Calculated properties

formula	space group	case	functional	remark	electron affinity [eV]	lab value
InTlF₃	I4/mmm, No. 139	(100)-oriented surface, 4.3 Å slab	DFT-HSE06	-	2.4	-
Ca₂MnO₄ (dicalcium manganate)	Pbam, No. 55	(010)-oriented surface, 13.9 Å slab	r2SCAN+rVV10	-	2.8	-
CuScOS	R-3m, No. 166	(11-20)-oriented surface, 9.0 Å slab	DFT-PBEsol	-	3.7	-
Au₂RbPSe₄	I222, No. 23	(100)-oriented surface, 12.8 Å slab	TM	-	3.1	-
AuCaSb	P6₃mc, No. 186	(10-10)-oriented surface, 16.1 Å slab	DFT-PBEsol	-	3.9	-
CdPb₂Se₂Te	P-3m1, No. 164	(10-10)-oriented surface, 11.1 Å slab	TASK	-	3.5	-
AlBAs₂	P-4m2, No. 115	(100)-oriented surface, 16.4 Å slab	DFT (LDA)	-	4.7	-
PbO₂ (lead dioxide)	C2/m, No. 12	(110)-oriented surface, 8.8 Å slab	TM	-	6.3	-
In₅PAs₄	Imm2, No. 44	(010)-oriented surface, 10.7 Å slab	DFT-HSE06	-	3.9	-
Zn₂Ag₂TeO₆	C2/m, No. 12	(010)-oriented surface, 13.8 Å slab	DFT (LDA)	-	4.7	-
BaNb2O6	C2/m	(110) surface, 10.8 Å film	DFT-HSE06	-	2.2	-
MoFeO₄Cl	P4/nmm, No. 129	free-standing 2D crystal, number of layers: 1	optB88-vdW	not the ground state	7.0	-
KCaBr₃ (potassium calcium bromide)	R-3, No. 148	(10-11)-oriented surface, 12.5 Å slab	MS2	-	1.6	-
InScS₃	-	neutral V_S (next to 1 In and 2 Sc) in a sheet, 20-atom supercell	BLYP	doubtful	4.4	-
scheelite-type ScVO4	I41/a	(101) surface, 13.2 Å film	DFT-PBEsol	-	4.0	-
BaScTe3	C2/m	(110) surface, 11.0 Å film	TASK	-	2.4	-
PdFr₂Br₆	Fm-3m, No. 225	(111)-oriented surface, 18.6 Å slab	BEEF-vdW	-	5.3	-
Ga₂InBAs₄	R3m, No. 160	(11-20)-oriented surface, 7.8 Å slab	DFT-HSE06	-	3.8	-
Cu2ZnSiSSe3	Cm	(010) surface, 3.8 Å film	r2SCAN+rVV10	-	3.6	-
NaRbTeBr₆	P312, No. 149	(11-20)-oriented surface, 14.7 Å slab	rMS-RPBEl	-	4.5	-
CaO (calcium oxide)	P6₃/mmc, No. 194	(11-20)-oriented surface, 9.9 Å slab	HISS	-	1.0	CaO (Fm-3m): electron affinity = 0.8 eV (approximate)
GaIn₄PSb₄	Cm, No. 8	(010)-oriented surface, 6.7 Å slab	HISS	-	4.4	-
Mg₃V₂O₈ (magnesium orthovanadate)	R-3m, No. 166	(0001)-oriented surface, 13.7 Å slab	TASK	-	5.2	-
HgMgS₂	Pna2₁, No. 33	(010)-oriented surface, 12.2 Å slab	DFT-HSE06	-	4.0	-